Computed values

r2SCAN+rVV10 run on HNEt2 adsorbed on β-Si3N4(0001) with 6.0 NH2 and 6.0 NH per nm², molecular adsorption, coverage 0.67 nm⁻² finished: sum of the net atomic Bader charges over the adsorbate = 0.01 e, adsorption-induced vacuum level shift = -0.24 eV
r2SCAN+rVV10 run on GaEt3 adsorbed on hydroxylated wurtzite ZnO(10-10), with 3.0 terminal OH, 3.0 bridging OH and 3.0 H2O per nm², molecular adsorption, coverage 0.75 nm⁻² finished: sum of the net atomic Bader charges over the adsorbate = -0.06 e, adsorption-induced vacuum level shift = 0.45 eV
r2SCAN+rVV10 run on HexSH adsorbed on W(110), with half a layer of O in threefold hollows (2×1), molecular adsorption, coverage 0.88 nm⁻² (remark: at best metastable, as a reacted form is lower in r2SCAN+rVV10) finished: sum of the net atomic Bader charges over the adsorbate = 0.01 e, adsorption-induced work function change = -1.19 eV
r2SCAN+rVV10 run on AlMe3 adsorbed on fluorinated bixbyite In2O3(111), with 3.4 bridging F per nm², molecular adsorption, coverage 0.56 nm⁻² (remark: at best metastable, as a reacted form is lower in r2SCAN+rVV10) finished: sum of the net atomic Bader charges over the adsorbate = 0.26 e, adsorption-induced vacuum level shift = -0.04 eV
r2SCAN+rVV10 run on oxygen atom adsorbed on the clean (100) facet of MgO, adsorbate loading of 0.71 per nm² finished: sum of the net atomic Bader charges over the adsorbate = -0.79 e, adsorption-induced vacuum level shift = 0.26 eV, absolute Hirshfeld spin moment of the adsorbate = 0.00 μ_B
rev-vdW-DF2 run on adsorbed SiClF on Co/Si-terminated CoSi(100) finished: Bader net charge Q_ads = -0.06 e, ΔWF on adsorption, 1.17 nm² per adsorbate = 0.29 eV, highest unscaled harmonic adsorbate frequency ω_max = 808 1/cm
rev-vdW-DF2 run on Al(C2H5)Cl surface species on an Al3Ti(110) slab with aluminum termination finished: Bader net charge Q_ads = -0.56 e, ΔWF on adsorption, 1.4 nm² per adsorbate = 0.08 eV, highest unscaled harmonic adsorbate frequency ω_max = 2982 1/cm
r2SCAN+rVV10 run on trimethylsiloxy-functionalized α-cristobalite SiO2(101) (2.4 OSiMe3 and 2.4 OH per nm²) with adsorbed H2O, molecular adsorption, coverage 0.61 nm⁻² (remark: one of several forms of this termination) finished: sum of the net atomic Bader charges over the adsorbate = 0.01 e, adsorption-induced vacuum level shift = 0.02 eV
rev-vdW-DF2 run on NH surface species on a TaSi2(10-12) slab with silicon termination (remark: the surface itself rearranges) finished: Bader net charge Q_ads = -1.27 e, ΔWF on adsorption, 1.53 nm² per adsorbate = -0.16 eV, highest unscaled harmonic adsorbate frequency ω_max = 3391 1/cm
r2SCAN+rVV10 run on SiMe3(OH) adsorbed on Si0.5Ge0.5(100)-(2×1), with one H on each dimer atom, molecular adsorption, coverage 0.82 nm⁻² (remark: one random arrangement of the alloy) finished: sum of the net atomic Bader charges over the adsorbate = -0.03 e, adsorption-induced vacuum level shift = -0.18 eV
r2SCAN+rVV10 run on HfCp(NMe2)3 adsorbed on a free monolayer of MoS2, molecular adsorption, coverage 0.72 nm⁻² finished: sum of the net atomic Bader charges over the adsorbate = 0.04 e, adsorption-induced vacuum level shift = -0.23 eV
r2SCAN+rVV10 run on SiH2(NMe2)2 adsorbed on hydroxylated α-Al2O3(0001), with 15.3 bridging OH per nm², coverage 0.73 per nm², intact finished: sum of the net atomic Bader charges over the adsorbate = 0.04 e, adsorption-induced vacuum level shift = -0.15 eV